With r2SCAN, we obtain for VMn2Co3Ge2P (space group Amm2) a shear modulus of 78 GPa and an E of 201 GPa.
Calculations on orthorhombic SrMgSnO₄ (space group Pmc2₁) with r2SCAN yield a magnetization M of 0.00 μB per atom.
Calculations on tetragonal Mn₃Fe₂N₃ (space group I4/mmm) (double counting: fixed, bands: r2scan, kelvin: 600, wavelength: 5000) with r2SCAN+DMFT at 600 K with no U on the anions and a fixed double counting yield a paramagnetic gap from the DMFT optics calculation of 0.0 eV, a reflectivity at 5000 nm (DMFT) of 83 %, a DMFT absorption coefficient at 5000 nm of 26.1 per μm, a DMFT optical spectral weight below 0.5 eV relative to band theory of 72 %, a flat-surface solar absorptivity calculated by DMFT of 38 % and a visible light transmittance of a 10 nm metal film (DMFT) of 27 %.
With PBEsol, we obtain for the (0001) surface of TlAu3S2 (space group P-3m1) a surface energy per unit area of 0.09 J/m².
With r2SCAN+rVV10, we obtain for Li2PbSiTe4 (space group I-42m) a ΔEf of -0.57 eV atom⁻¹.
With r2SCAN, we obtain for LiH (space group F-43m) a magnetization M of 0.00 μB per atom.
With r2SCAN+rVV10, we obtain for KInSe (space group Pmn21) a magnetization M of 0.00 μB per atom.
Calculations on hexagonal MgAuGa (space group P-62m) with r2SCAN+rVV10 yield a shear modulus of 36 GPa and an E of 96 GPa.
Calculations on CdBe4Te5 (space group P-4m2) (temperature: 300) with Boltzmann equation in r2SCAN+rVV10 yield a r2SCAN BTE lattice thermal conductivity at room temperature, averaged over x, y and z of 10.74 W/(m K), a lattice thermal conductivity along the least conductive direction at room temperature (dispersion-corrected r2SCAN) of 4.08 W/(m K), a ratio of the largest to the smallest principal lattice thermal conductivity at room temperature in r2SCAN with van der Waals interactions of 3.5, a mean relative phonon linewidth at room temperature (dispersion-corrected r2SCAN) of 0.6 % and a fraction of the phonon thermal conductivity carried by interband tunneling at room temperature (r2SCAN BTE) of 1.39 %.
Calculations on orthorhombic Pr₂CuSn₄ (space group Pnma) with r2SCAN yield a mean interband contribution to Im ε between 800 and 2500 nm of 37.1, a volume-normalized absorption cross-section of a small spherical particle in water, averaged over λ = 700–1350 nm of 5.1 μm² per μm³ and a volume-normalized absorption cross-section of a small spherical particle in water, averaged over λ = 400–700 nm of 14.9 μm² per μm³.
Calculations on tetragonal BaCu₂Se₂ (space group I4/mmm) with full matrix elements in PBEsol, on HSE06's bands yield a μe from full e–ph matrix elements of 82 cm2/V·s.
Calculations on tetragonal La₂Lu₅Pd₄ (001) (space group I4/mmm) with r2SCAN yield an electron work function of 2.94 eV.
Calculations on tetragonal Nd₃S₄ (space group I-42d) with r2SCAN+rVV10 yield a ΔEf of -2.38 eV atom⁻¹. In the lab, Nd3S4 (I-43d) shows a formation enthalpy of -388 kcal/mol (298 K).
Calculations on tetragonal Mg₂AlVN₄ (space group I-4) with r2SCAN+rVV10 yield a magnetization M of 0.00 μB per atom.
With r2SCAN, we obtain for Pd2Ga (space group Pnma) a density of 10.70 g cm⁻³, an energy above the lowest-energy combination of other phases of -35 meV/atom, a cohesive energy per atom of 4.32 eV atom⁻¹ and a DOS at the Fermi level of 0.40 per eV per atom.
With r2SCAN+rVV10, we obtain for CuBe4N3 (space group R-3m) a shear modulus of 132 GPa and an E of 325 GPa.